Computed values

At the MACE-MPA-0 (machine-learned potential) level, intermetallic PdPt5Ga2 (I4/mmm, no. 139) (remark: doubtful: the cell and its end members may not have kept one structure) shows an energy relative to the composition-weighted average of Pt3Ga and Pd3Ga in their Pm-3m forms of -6.511 meV per atom.